Simulation summary

Compound & Space group & Method & Calculated band gap [eV] \\
\hline
Rb2NbMnF6 & Fm-3m & DFT-HSE06 & 2.01 \\
ordered GaSe$_{0.5}$S$_{0.5}$ & #10 & evGW@r2SCAN & 2.73 \\
Mg$_{2}$CdSe$_{3}$ & #9 & DFT-r2SCAN & 2.47 \\
MgZnGeSeS3 & P1 & DFT-HSE06 & 3.12 \\